We ran a mean-field microkinetic model on r2SCAN+rVV10//rev-vdW-DF2 (worse than guessing on published processes) on thermal ALD of Pt on Pt(111) from Pt(MeCp)(CH3)3, then HI, then H2 (doses: 10 Pa for 2 s then 100 Pa for 10 s then 100 Pa for 10 s, with 5 s purges) (remark: this model missed its lab check; the model has no sink for the precursor's carbon, so any that stays limits growth; no growth of Pt; that may be false, as this functional puts deposition too far uphill) and found that its net Pt growth per cycle (100 °C) is 0.064 atoms/nm² and its net Pt growth per cycle (200 °C) is 0.00 atoms/nm².